Computed values

- layered hexagonal phase of AlN with a boron cation fraction of 8.33%, constrained to stay flat, wz (0001) in-plane lattice, ε∥ = +1%, 1 SQS, Al44B4N48: HSE06 on r2SCAN+rVV10 geometries (remark: not checked against measurements) energy relative to the wurtzite film 338.1 meV per formula unit
- layered hexagonal phase of GaN with an yttrium cation fraction of 16.7%, constrained to stay flat, wz (0001) in-plane lattice, ε∥ = -1%, 1 SQS, Ga40Y8N48: r²SCAN (remark: not checked against measurements) energy relative to the wurtzite film 478.5 meV per formula unit
- layered hexagonal phase of GaN with a boron cation fraction of 16.7%, constrained to stay flat, wz (0001) in-plane lattice, ε∥ = +2%, 1 SQS, Ga40B8N48: LDA (remark: not checked against measurements) energy relative to the wurtzite film 392.9 meV per formula unit
- layered hexagonal (held flat) AlN with B on 4.17% of the cation sites, clamped to the wurtzite phase's (0001) plane at 0% biaxial strain, one quasi-random Al46B2N48 cell: PBEsol (remark: not checked against measurements) energy relative to the wurtzite film 393.8 meV per formula unit
- layered hexagonal (held flat) Al0.67Sc0.33N with La on 16.7% of the cation sites, clamped to the wurtzite phase's (0001) plane at -2% biaxial strain, one quasi-random Al24Sc16La8N48 cell: r²SCAN (remark: not checked against measurements) energy relative to the wurtzite film 336.6 meV per formula unit
- layered hexagonal phase of Al0.75Sc0.25N with an yttrium cation fraction of 8.33%, constrained to stay flat, wz (0001) in-plane lattice, ε∥ = +3%, 1 SQS, Al32Sc12Y4N48: r²SCAN (remark: not checked against measurements) energy relative to the wurtzite film 120.6 meV per formula unit
- layered hexagonal phase of ZnO with a magnesium cation fraction of 66.7%, constrained to stay flat, wz (0001) in-plane lattice, ε∥ = -1%, 1 SQS, Mg32Zn16O48: r2SCAN+rVV10 (remark: not checked against measurements) energy relative to the wurtzite film 198.8 meV per formula unit
- layered hexagonal phase of GaN with an yttrium cation fraction of 33.3%, constrained to stay flat, wz (0001) in-plane lattice, ε∥ = -3%, 1 SQS, Ga32Y16N48: LDA (remark: not checked against measurements) energy relative to the wurtzite film 419.7 meV per formula unit
- layered hexagonal (held flat) AlN with Mg on 8.33% of the cation sites and Ti on 8.33% of the cation sites, clamped to the wurtzite phase's (0001) plane at 0% biaxial strain, one quasi-random Al40Mg4Ti4N48 cell: r²SCAN (remark: not checked against measurements) energy relative to the wurtzite film 325.5 meV per formula unit
- layered hexagonal phase of AlN with a scandium cation fraction of 16.7%, constrained to stay flat, wz (0001) in-plane lattice, ε∥ = -3%, 1 SQS, Al40Sc8N48: LDA (remark: not checked against measurements) energy relative to the wurtzite film 552.0 meV per formula unit
- layered hexagonal phase of GaN with a scandium cation fraction of 41.7%, constrained to stay flat, wz (0001) in-plane lattice, ε∥ = +2%, 1 SQS, Ga28Sc20N48: LDA (remark: not checked against measurements) energy relative to the wurtzite film 139.8 meV per formula unit
- layered hexagonal phase of Al0.67Sc0.33N with a gallium cation fraction of 8.33%, constrained to stay flat, wz (0001) in-plane lattice, ε∥ = +1%, 1 SQS, Al28Sc16Ga4N48: HSE06 on r2SCAN+rVV10 geometries (remark: not checked against measurements) energy relative to the wurtzite film 184.5 meV per formula unit